Calculated properties

1. wurtzite ZnO [P63mc], Al on Zn's site next to Cu on Zn's site, charge 0, atom: Al with 4 O at 1.75 to 1.80 Å, part of the defect: r2SCAN ΔSCF (remark: such values missed their lab check, which had only other elements) Al 2p BE shift referenced to the aluminum-on-zinc defect with charge +1 -0.62 eV, initial-state term of ΔE$_B$(Al 2p) (reference: Al on the Zn site, defect charge +1) -0.61 eV, core-hole screening contribution to the Al 2p binding-energy shift with respect to substitutional Al_Zn with charge +1 -0.01 eV
2. amorphous Al2O3 on bixbyite In2O3(001), O atom (bonded to 1 Al at 1.80 Å and 2 In at 2.08 to 2.14 Å; 2.9 Å from the defect's centre; 0.1 Å into the amorphous Al2O3 from the interface) at an O vacancy with added Cl (charge +1; 2.5 Å into the bixbyite In2O3 from the interface) in a stack: HSE06 ΔSCF (remark: atoms' shifts narrowly missed their lab check; one small model of the interface; includes a wider rearrangement of the stack; includes this model's interface dipole) core-level O 1s binding-energy shift (relative to the mean line inside the bixbyite In2O3 without the defect) 0.11 eV
3. decomposition of surface-bound CH$_3$OH to surface-bound CH$_2$OH and H on Ru(0001) with 5.9 coadsorbed Cl atoms per nm², 1.02 nm² cell: rev-vdW-DF2 (remark: this method missed its lab check on clean surfaces' barriers; any barrier to entering the layer is left out) transition-state energy referenced to the vapour-phase reactant -0.01 eV
4. gaseous In(OiPr)2, name: diisopropoxoindium: G0W0@ωB97X-D3(BJ)//ωB97X-D3(BJ) (remark: not checked against measurements) electron binding energy of occupied level 19, numbered downward from the highest with degenerate levels taken together 22.4 eV, electron binding energy of occupied level 20, numbered downward from the highest with degenerate levels taken together 23.6 eV, electron binding energy of occupied level 21, numbered downward from the highest with degenerate levels taken together 24.1 eV, electron binding energy of occupied level 22, numbered downward from the highest with degenerate levels taken together 24.4 eV, electron binding energy of occupied level 23, numbered downward from the highest with degenerate levels taken together 24.6 eV, electron binding energy of occupied level 24, numbered downward from the highest with degenerate levels taken together 29.6 eV
5. amorphous InGaZnO$_4$ with an amorphous HfO$_2$ overlayer, O atom (bonded to 1 H at 0.96 Å, 1 Zn at 2.15 Å and 2 In at 2.24 to 2.35 Å; bonded to the added H; 4.9 Å into the amorphous InGaZnO4 from the interface) at a Ga vacancy with added 2 H (charge -1; 4.0 Å into the amorphous InGaZnO4 from the interface) in a stack: HSE06 ΔSCF (remark: atoms' shifts narrowly missed their lab check; one small model of the interface; includes a wider rearrangement of the stack; the passivant doesn't stay bonded at the defect) defect-induced shift in the O 1s binding energy of the same atom 2.30 eV
6. wurtzite ZnO with Na on 4.17% of the cation sites and In on 4.17% of the cation sites, stress-free, one quasi-random Zn44Na2In2O48 cell, uniform polarization reversal through the layered hexagonal structure: DFT-LDA (remark: the same calculation in r2SCAN+rVV10 missed its lab check; real films switch at far lower fields) forward-switching intrinsic E$_c$, from the steepest gradient of the energy–polarization path 16.3 MV/cm, backward intrinsic coercive field (maximum-slope estimate from the switching path) 15.8 MV/cm
7. iron on the gallium site near the Al$_2$O$_3$/GaN(0001) interface, 3.4 Å into the GaN from interface 1, the Ga face, (0001), of GaN against Al2O3: HSE06 hybrid DFT (remark: one site in one model) E(0/-1) − E$_V$, with E$_V$ of GaN 2.67 eV
8. bixbyite indium(III) oxide [Ia$\bar{3}$], defect pair of a F interstitial defect and In-site Mo (F$_{\mathrm{i}}$–Mo$_{\mathrm{In}}$), charge 0, spin 1, on the In site with 6 O at a mean 2.19 Å, about C1 symmetry, nucleus: In with 6 O at 2.13 to 2.25 Å, 3.34 Å from the atom with the most spin: HSE06 hybrid DFT (remark: rough, as it's sensitive to the k-mesh; the isotropic part lacks core polarization) isotropic hyperfine coupling constant a$_{iso}$ for ¹¹⁵In 127 MHz, b(¹¹⁵In) (A∥ = a + 2b) 2.46 MHz
9. Q³ α-cristobalite SiO$_2$(101) surface (4.9 SiOH nm⁻²), band of the antisymmetric C-H stretch of CH3 bonded to Hf (2 modes per cell) at the reacting site after the step O-H* + HfCp2Me2 → O-Hf(C5H5)2Me* + CH4, 1.6 nm² cell: rev-vdW-DF2 (remark: not checked against measurements; the product may have lower forms) infrared band strength per cell for out-of-plane polarisation 11 km/mol
10. amorphous 1:1:2 indium-gallium-zinc oxide, O atom (bonded to 1 In, 1 Ga and 1 Zn; 3.34 Å from the defect) at an O vacancy (charge 0; the missing O was bonded to 1 In, 1 Ga and 2 Zn; nearest metals Zn at 1.8 Å, In at 1.9 Å, Zn at 1.9 Å, Ga at 2.5 Å and Zn at 3.4 Å): LAK on r2SCAN geometries (remark: such values missed their lab check; a learned potential made the glass) electric quadrupole coupling constant C_Q of the O-17 nucleus 5.24 MHz
11. rutile titania, Ti-site Ir (IrTi), net spin 2 μB at charge +1 and 1 μB at charge 0: r2SCAN meta-GGA (remark: depends on the cell's size; such values missed their lab check) Franck–Condon relaxation energy in charge state +1 after a vertical transition from charge state 0 0.60 eV, Huang–Rhys factor in charge state +1, starting from the geometry of charge state 0 12, effective vibrational energy ħΩ of the charge +1 state along the +1/0 configuration coordinate 37 meV, Franck–Condon relaxation energy in charge state 0 after a vertical transition from charge state +1 0.57 eV, Huang–Rhys factor in charge state 0, starting from the geometry of charge state +1 12, effective vibrational energy ħΩ of the charge 0 state along the +1/0 configuration coordinate 36 meV
12. F-43m GaSb host with carbon incorporated at 1.56% of the antimony lattice positions (2.7×10²⁰ cm⁻³), periodic array of neutral dopants, at the undoped r2SCAN+rVV10 lattice, no spin-orbit coupling: TASK on r2SCAN geometries (remark: not checked against measurements) hole–dopant coupling strength (RMS matrix element × cell volume, Δk = 0.45 Å⁻¹, 0.22 eV from the VBM) 18 eV Å³
13. amorphous In-Ga-Zn oxide (In:Ga:Zn = 5:1:6), Zn atom (bonded to 4 O; 3.70 Å from the defect) at an O vacancy with one H 2.7 Å away (charge -1; as H on metal; the missing O was bonded to 1 In and 3 Zn; the metals nearest to the vacant site are Zn at 1.6 Å, Zn at 1.8 Å, In at 2.0 Å, Zn at 2.2 Å and Zn at 3.1 Å): HSE06 on r2SCAN geometries (remark: such values missed their lab check; a learned potential made the glass; it may ionize in a larger cell; metals trap two of the electrons, and in HSE06 such forms are almost never as stable as charge +1; the sign means little, as η is near 1) zinc-67 quadrupolar coupling C_Q -18.9 MHz
14. Si (silicon), defect pair of a Li interstitial defect and a Pt substitutional (Li$_{\mathrm{i}}$–Pt$_{\mathrm{Si}}$), in its lowest form at each charge: HSE06 hybrid DFT (remark: the spin is unsure) ε(0/-1) − E$_{VBM}$ at ΔV/V = -1.5% (hydrostatic) 0.925 eV, ε(0/-1) − E$_{VBM}$ at ΔV/V = +1.5% (hydrostatic) 0.916 eV, (0/-1) charge transition level above the VBM at -1% strain under uniaxial stress along [110], most favorable defect orientation 0.883 eV, (0/-1) charge transition level above the VBM at +1% strain under uniaxial stress along [110], most favorable defect orientation 0.910 eV
15. Mo(100) with subsurface interstitial H, the most weakly bound atom of an adsorbed layer of 10.1 H atoms/nm² (8 per cell), with the others left on the surface, most stable site 2.15 to 4.3 Å deep: rev-vdW-DF2 maximum displacement of a substrate atom due to all H atoms in the supercell 0.38 Å, host-lattice strain energy per cell due to all H atoms 0.70 eV
16. MgO (magnesia), defect pair of Mg-site Sc and O-site F (ScMg–FO), charge +1, spin 1/2, about C2v symmetry, nucleus: O with 5 Mg at 2.04 to 2.12 Å and 1 Sc at 2.16 Å, 2.16 Å from the atom with the most spin: r2SCAN on HSE06 geometries (remark: in a test radical the isotropic part was over 25% off the all-electron value) a$_{iso}$(¹⁷O) -3.31 MHz, A$_{dip}$(¹⁷O) (A∥ = A$_{iso}$ + 2A_dip) -4.45 MHz